[PET-MAD-S 1.6 (machine-learned potential)] Cr3B2 [P4/mbm], neutral Cr-on-B antisite, 30-atom cell, B-rich: formation energy = 4.9 eV
[r2SCAN+D3(BJ)-ATM] Cd2HgSe3 [P21, No. 4], neutral antisite Cd on the Hg sublattice (CdHg), 24-atom cell, chemical potentials of the pure elements (remark: doubtful: it includes the strain energy of another functional's geometry): formation energy = -1.0 eV